formula, symmetry, case, method, remark, result
In₈TeS₃Se₄, "P3m1, #156", "ε_[1-100] = -2%, uniaxial", r²SCAN+D3(BJ), -, "energy relative to the unstrained cell 2.309 meV/atom; uniaxial stress, positive in tension -1.246 GPa"
cubic K2SiF6, Fm-3m, -1.5% uniaxial strain along [111], DFT (r2SCAN), -, "energy relative to the unstrained cell 0.326 meV/atom; uniaxial stress, positive in tension -0.490 GPa"
Li₂PdH₄, "I4/mmm, #139", ε_biax = -3% in the (001) plane, DFT-PBEsol, -, "energy relative to the unstrained cell 5.827 meV/atom; mean in-plane stress, positive in tension -3.222 GPa"
kesterite Cu2ZnSnSe4, I-4, -0.75% biaxial strain in the (001) plane, DFT-PBEsol, -, "energy relative to the unstrained cell 0.567 meV/atom; mean in-plane stress, positive in tension -0.541 GPa"
Co₃PdSi₄, "R3, #146", ε_biax = +2% in the (10-10) plane, GFN1-xTB (tight binding), -, "energy relative to the unstrained cell 6.301 meV/atom; mean in-plane stress, positive in tension 3.838 GPa"
potassium tetrabromoplatinate(II), "P4/mmm, #123", ε_biax = +1.6% in the (001) plane, DFT-PBE, -, "energy relative to the unstrained cell 1.228 meV/atom; mean in-plane stress, positive in tension 0.364 GPa"
WRuO4, P-421m, +2% biaxial strain in the (001) plane, PET-OMat-S (machine-learned potential), -, "energy relative to the unstrained cell 11.32 meV/atom; mean in-plane stress, positive in tension 7.846 GPa"
ordered Si₀.₅Ge₀.₅, "Pmma, #51", strained +3.6% in shear between [010] and [100], DFT-PBEsol, -, energy relative to the unstrained cell 3.633 meV/atom; shear stress 1.500 GPa
ScHf2TaO8, I-4, +3% biaxial strain in the (001) plane, PET-OMat-S (machine-learned potential), -, "energy relative to the unstrained cell 26.08 meV/atom; mean in-plane stress, positive in tension 11.70 GPa"
BC₂N, "P222₁, #17", "ε_[001] = +1%, uniaxial", DFT (LDA), -, "energy relative to the unstrained cell 1.332 meV/atom; uniaxial stress, positive in tension 8.686 GPa"
RuFeTe₄, "P2/m, #10", "ε_[010] = +1%, uniaxial", DFT (LDA), -, "energy relative to the unstrained cell 1.149 meV/atom; uniaxial stress, positive in tension 1.742 GPa"
corundum-type titanium(III) oxide, -, "+1.5% [0001] uniaxial strain, lateral dimensions fixed", MACE-MPA-0 (machine-learned potential), -, "energy relative to the unstrained cell 2.022 meV/atom; uniaxial stress, positive in tension 4.085 GPa"
Au4N3Br2Cl, C2, +1.5% uniaxial strain along [100], DFT-PBE, -, "energy relative to the unstrained cell 0.664 meV/atom; uniaxial stress, positive in tension 0.721 GPa"
Sc₂GaAlO₆, "Cm, #8", "ε_[100] = -0.75%, uniaxial", DFT-PBEsol, -, "energy relative to the unstrained cell 0.301 meV/atom; uniaxial stress, positive in tension -0.968 GPa"
nitratine (sodium nitrate), "R-3c, #167", strained +1.5% in shear between [0001] and [11-20], DFT-PBEsol, -, energy relative to the unstrained cell 0.151 meV/atom; shear stress 0.213 GPa
tungsten trioxide, "P4/nmm, #129", "biaxially strained by -3% in the (001) plane, cell otherwise fixed", DFT-PBE, -, "energy relative to the unstrained cell 42.65 meV/atom; mean in-plane stress, positive in tension -16.86 GPa"
La₂FeAlO₆, "R-3, #148", "+2.4% [1-100] uniaxial strain, lateral dimensions fixed", PET-OMat-S (machine-learned potential), -, "energy relative to the unstrained cell 0.640 meV/atom; uniaxial stress, positive in tension 2.848 GPa"
1T-HfSe2, P-3m1, +0.75% shear strain between [11-20] and [0001], PBE+D3(BJ), -, energy relative to the unstrained cell 0.059 meV/atom; shear stress 0.110 GPa
potassium hexabromoselenate, "Fm-3m, #225", "ε_[111] = +1%, uniaxial", DFT (r2SCAN), -, "energy relative to the unstrained cell 0.203 meV/atom; uniaxial stress, positive in tension 0.230 GPa"
KNaBi₂Hf₄O₁₂, "Pmm2, #25", ε_biax = -0.5% in the (100) plane, SevenNet-l3i5 (machine-learned potential), -, "energy relative to the unstrained cell 0.542 meV/atom; mean in-plane stress, positive in tension -1.221 GPa"
Mo₃IrO₈, "R-3, #148", ε_biax = -2.4% in the (0001) plane, DFT-PBE, doubtful, energy relative to the unstrained cell 20.16 meV/atom
ordered Ge₀.₅Sn₂.₅N₄, "Pm, #6", "biaxially strained by +3% in the (001) plane, cell otherwise fixed", revPBE+D3(BJ), doubtful: it includes the strain energy of another functional's geometry, energy relative to the unstrained cell 35.35 meV/atom
Pb3ZrNb2O9, P4/mmm, "+2% biaxial strain in the (001) plane, other dimensions held", PET-OMat-S (machine-learned potential), -, "energy relative to the unstrained cell 13.27 meV/atom; mean in-plane stress, positive in tension 7.104 GPa"
CdZnS2, P3m1, +2.4% biaxial strain in the (10-10) plane, PET-OMat-S (machine-learned potential), -, "energy relative to the unstrained cell 8.164 meV/atom; mean in-plane stress, positive in tension 2.333 GPa"